First-principles data

Within r²SCAN with HSE06 band edges, the TaIr3/AlGaN2(10-10) contact (remark: this method failed its lab check) is found to have a Schottky barrier height for electrons of 1.83 eV and a Schottky barrier height for holes of 2.35 eV. amorphous Al0.7Ta0.3O1.8 on Si was studied in dielectric-dependent PBE0 (remark: a learned potential made the glass; this method failed its lab check), where its calculated dielectric film band gap (Eg) equals 6.644 eV. Within r²SCAN+rVV10 with HSE06 band edges, Ce(111) on LiF(001) (rock salt structure) is found to have a Schottky barrier height for electrons of 4.14 eV. amorphous Si0.8Ga0.2O1.9 on GaAs was studied in r²SCAN (remark: a learned potential made the glass; this method failed its lab check), where its gate dielectric density equals 2.540 g cm⁻³ and its gate dielectric optical permittivity ε_opt equals 2.227. the amorphous Al2O3–largely disordered Pb interface, with 7 interfacial O atoms per nm² was studied in r²SCAN (remark: a learned potential made the glass), where its vacuum work function of the electrode cleaved from the insulator equals 4.431 eV. As_Si substitutional impurity at the WSi2(110)∥Si(001) interface (at a coverage of 1.12 × 10¹⁴ atoms cm⁻²) was studied in HSE06 (remark: a nearly equal site gives another shift; an idealized interface; the same calculation in r2SCAN failed its lab check), where its electron Schottky barrier height equals 0.54 eV and its φB,p equals 0.61 eV. hexagonal Ti(0001) on top of monoclinic CuAl(001) was studied in r²SCAN+rVV10, where its work of separation equals 3.62 J m-2, its shortest interatomic distance across the interface equals 2.59 Å and its contact potential difference equals 0.61 eV. Pt(111) deposited on anti-anatase-structured Mo2N(100) was studied in r²SCAN+rVV10 (remark: this method failed its lab check), where its work of separation equals 4.13 J m-2, its work of adhesion (limited to the metal's work of cohesion) equals 4.13 J m-2 and its equilibrium contact angle equals 15 deg. the TaIr/ZnO(000-1) contact was studied in r²SCAN, where its interfacial energy equals 1.59 J m-2. Within r²SCAN, the TiH2/6H-SiC(0001) contact is found to have an interfacial energy of 1.10 J m-2. cubic BN(110) covered by cubic TaN(100) was studied in r²SCAN+rVV10 with HSE06 band edges (remark: this method failed a lab check: a barrier's change between two metals on one substrate), where its Schottky barrier height for electrons equals 3.42 eV and its Schottky barrier height for holes equals 2.38 eV. Within r²SCAN+rVV10, P-3m1 Pr2O2S(0001) on Fd-3m Ge(111) is found to have a shortest interatomic distance across the interface of 3.30 Å.